First-principles data

We ran PBEsol on HSE06 geometries on Ge on Zr's site next to a vacancy of O in monoclinic ZrO2 in P21/c (charge -1, spin 1/2, on the O site with 3 Zr at a mean 2.09 Å, about C1 symmetry, nucleus: Zr with 6 O at 2.04 to 2.28 Å, 2.89 Å from the atom with the most spin) (remark: the sign means little, as η is near 1) and found that its quadrupole coupling eQVzz/h of ⁹¹Zr is 39.5 MHz.